DFT results

| crystal | system | functional | remark | result |
|---|---|---|---|---|
| α-quartz SiO2(0001) with 9.7 geminal silanols per nm² | one impact of a neutral 25 eV Ar atom, incident along the normal, aimed at a point 0.1 Å from the highest Si atom, on a line that passes 1.36 Å from O at the top and 1.42 Å from O 0.2 Å below the top, slab at 0 K, depths below the host's highest atom, negative above it | r2SCAN molecular dynamics | the total energy wasn't well conserved; one trajectory, not a mean | increase in potential energy at t = 1.2 fs -0.01 eV; increase in potential energy at t = 7.1 fs 0.20 eV; increase in potential energy at t = 13 fs 1.80 eV; increase in potential energy at t = 20.4 fs 7.97 eV; increase in potential energy at t = 27.6 fs 10.89 eV; increase in potential energy at t = 32.1 fs 10.77 eV |
| aminated monoclinic HfO2(001), with 3.8 bridging NH2 and 3.8 bridging OH per nm² | recoil ejection of Hf(NH2) from the surface, kick along the outward normal to the group Hf(NH2) as a whole with ligands that it shared with its neighbours, which has 5 Hf-O and 1 N-Hf bonds to the surface and whose Hf lies 2.15 Å below the highest atom, 1.06 nm² cell at 0 K, one trajectory after a recoil of 14.65 eV | r2SCAN molecular dynamics | may be off, as the trajectory didn't conserve energy well | increase in potential energy at t = 176.8 fs 10.74 eV; increase in potential energy at t = 222.08 fs 9.52 eV; increase in potential energy at t = 273.07 fs 10.91 eV; increase in potential energy at t = 337.57 fs 10.64 eV; increase in potential energy at t = 406.41 fs 10.89 eV |
| clean (100) surface of silicon with buckled dimers in a p(2×2) arrangement | one impact of a neutral 75 eV Ar atom, impact along the surface normal, aimed at 0.1 Å from the centre of the broadest gap between the top-lying atoms, b = 2.00 Å relative to Si 1.4 Å below the top and b = 0.10 Å relative to Si 2.7 Å below the top, slab at 0 K, depths from the host's highest atom, sign negative above it | r2SCAN molecular dynamics | one trajectory, not a mean | increase in potential energy at t = 0.7 fs -0.02 eV; increase in potential energy at t = 4.1 fs 0.05 eV; increase in potential energy at t = 7.5 fs 0.38 eV; increase in potential energy at t = 10.9 fs 1.57 eV; increase in potential energy at t = 14.4 fs 5.22 eV; increase in potential energy at t = 18 fs 13.34 eV |